Computed values

PBEsol on HSE06 geometries run on 4H-silicon carbide, vacancy–chlorine defect pair (V_Si–Cl_C), polytype: 4H, defect charge: +2, total spin: 3/2, Si site: hexagonal, C site: quasi-cubic, approx. defect point group: Cs (remark: a state with opposed spins is lower; the ground state is unsure) finished: integrated spin density summed over all C sites = 2.69 electrons, integrated spin density summed over all Cl sites = 0.07 electrons, integrated spin density summed over all Si sites = 0.24 electrons